DFT results

monoclinic Pb3Cu3P4O16 [C2/c, no. 15] by r2SCAN+rVV10 (remark: the magnetic order is undecided) => highest magnetic moment on any atom 0.71 Bohr magnetons, magnetic polarization J 0.03 T, magnetic energy difference ΔE = E_other − EFM (lowest-energy other order) -7 meV per magnetic atom
tetragonal NiTh2C2 [I4/mmm, no. 139] by DFT-r2SCAN => modulus of rigidity (G) 55 GPa, elastic modulus (E) 145 GPa